{"compound": "As-site Ga near the Al2O3/GaAs(001) interface with arsenic-terminated GaAs", "system": "3.4 Å into the GaAs from interface 2, the lower As-terminated (001) face of GaAs against Al2O3, at a site bonded to 4 Ga", "method": "r²SCAN", "remark": "one site in one model; shallow levels aren't counted", "stable charge with the Fermi level at the VBM of GaAs [e]": 0.00, "stable charge with the Fermi level at the CBM of GaAs [e]": -2}